{"compound": "cubic Mg3Rh2H12", "space_group": "Pn-3", "method": "DFT-r2SCAN", "magnetic moment per atom [Bohr magnetons per atom]": 0.00}
{"compound": "orthorhombic NaSrCaF5", "space_group": "P212121", "method": "DFT-r2SCAN", "density [g cm⁻³]": 3.64, "atomization energy per atom [eV/atom]": 5.04}
{"compound": "triclinic Ta2SiO7", "space_group": "P-1", "method": "r²SCAN+rVV10", "density [g cm⁻³]": 6.63, "formation energy ΔEcp relative to the most competing phases [meV atom⁻¹]": 18, "atomization energy per atom [eV/atom]": 7.23}
{"compound": "orthorhombic MnTcO4", "space_group": "Cmmm", "method": "DFT-r2SCAN", "mean atomic volume [Å3/atom]": 10.1}
{"compound": "orthorhombic BeMo2O4", "space_group": "Ima2", "method": "r²SCAN+U", "modulus of rigidity (G) [GPa]": 100, "elastic modulus (E) [GPa]": 253}
{"compound": "triclinic TlYNbO2", "space_group": "P1", "method": "DFT-r2SCAN", "ΔEf [eV/atom]": -2.25}
{"compound": "orthorhombic TiRu3B2", "space_group": "Pnma", "method": "DFT-r2SCAN", "density [g cm⁻³]": 9.22, "formation energy ΔEcp relative to the most competing phases [meV atom⁻¹]": 56, "atomization energy per atom [eV/atom]": 6.49, "D(EF) [per eV per atom]": 0.59}
{"compound": "orthorhombic MgBeSe2", "space_group": "Pna21", "method": "r²SCANh", "mean atomic volume [Å3/atom]": 21.3}
{"compound": "monoclinic ordered Sc0.5In0.5N", "space_group": "P2/m", "method": "DFT-r2SCAN", "mean atomic volume [Å3/atom]": 13.4}
{"compound": "rhombohedral MgTi4V7O16", "space_group": "R-3m", "method": "r²SCAN+U", "modulus of rigidity (G) [GPa]": 71, "elastic modulus (E) [GPa]": 187}
{"compound": "Mg2SnS4", "space_group": "I-42d", "measured": "Mg2SnS4 (orthorhombic, Pnma): band gap 2.05 eV (approximate)", "method": "DFT-HSE06", "theoretical band gap [eV]": 2.83}
{"compound": "NbSe", "space_group": "C2/m", "method": "r²SCAN+rVV10", "mean atomic volume [Å3/atom]": 19.4}
{"compound": "monoclinic Co13Ir2Pd2B2", "space_group": "P2/m", "method": "DFT-r2SCAN", "ΔEf [eV/atom]": 0.02}
{"compound": "orthorhombic TaGe9", "space_group": "Pmma", "method": "DFT-r2SCAN", "density [g cm⁻³]": 6.67, "formation energy ΔEcp relative to the most competing phases [meV atom⁻¹]": 120, "atomization energy per atom [eV/atom]": 4.23, "D(EF) [per eV per atom]": 0.16}
{"compound": "tetragonal Ti2Co2In(211)", "space_group": "P4/mbm", "method": "DFT-r2SCAN", "γ_surf [J/m2]": 1.86}
{"compound": "trigonal SrYSnSb3", "space_group": "P-3m1", "method": "DFT-r2SCAN", "density [g cm⁻³]": 5.73, "formation energy ΔEcp relative to the most competing phases [meV atom⁻¹]": 101, "atomization energy per atom [eV/atom]": 3.58, "D(EF) [per eV per atom]": 0.39}